First-principles data

Within r2SCAN+rVV10, InSiSe₃ [P-31m, trigonal] is found to have a theoretical band gap of 1.26 eV.

Within the bands' velocities (r2SCAN, with PBEsol's spin-orbit correction), Ta₈Ir [R-3, rhombohedral] (spin-orbit: if heavy) is found to have a plasma energy in r2SCAN, with any correction for spin-orbit coupling of 4.87 eV.

InGa₂Te₃ [C2/m, monoclinic] (temperature: 900, bands: hse06, doping: 19) was studied in r2SCAN's bands fitted to HSE06's (with spin-orbit coupling), where its band gap of the bands used, in HSE06 with spin-orbit coupling, negative for an overlap equals 1.68 eV.

Within r2SCAN, Ti₄NbCo₅ [P4/mmm, tetragonal] is found to have a magnetic moment of 0.55 μB per atom.

Ag₂HgGeS₄ [Pc, monoclinic] was studied in phonons at Γ and the response to a field (r2SCAN), where its static permittivity, as AMSET was given it equals 12.8 and its polar phonon's effective energy equals 18 meV.

LiGdO₂ [Pnma, orthorhombic] was studied in r2SCAN, where its formation energy equals -3.07 eV per atom.

Ti₃GeO₈ [Cmmm, orthorhombic] was studied in TASK, where its theoretical excess of the least direct gap over the band gap in TASK equals 0.00 eV.

AgMg2InS4 [Pmn21] was studied in G0W0 with the Wannier-Mott model (from r2SCAN) (remark: with the binding by the Wannier-Mott model), where its theoretical optical gap by G0W0 and the Bethe-Salpeter equation equals 3.22 eV and its energy of the lowest direct exciton by G0W0 and the Bethe-Salpeter equation equals 3.22 eV.